DFT results

HgZnSeTe (I212121), at 8 GPa / r²SCAN+SOC / cell volume per atom 25.4 Å³ per atom
tetragonal indium aluminum gallium sulfide (In₂AlGaS₄) (#121) / GGA-PBEsol / cell volume per atom 22.2 Å³ per atom
hexagonal ZnAl₃ intermetallic (#187) / HSE / cell volume per atom 16.3 Å³ per atom
cubic Ti₆CuPd intermetallic (#200) / r²SCAN+SOC / cell volume per atom 15.7 Å³ per atom
monoclinic PtHfS₃Se (#8) / r²SCAN+rVV10 / cell volume per atom 21.8 Å³ per atom
orthorhombic ordered W₀.₅Mo₀.₅N (#38) / PET-OMat-S (machine-learned potential) / cell volume per atom 10.3 Å³ per atom
cubic barium silver antimonide (Ba₂AgSb) (#225) / PET-MAD-S 1.6+D3(BJ) (machine-learned potential) / cell volume per atom 35.3 Å³ per atom
orthorhombic SrCdIn intermetallic (#44) / HSE12s / cell volume per atom 29.8 Å³ per atom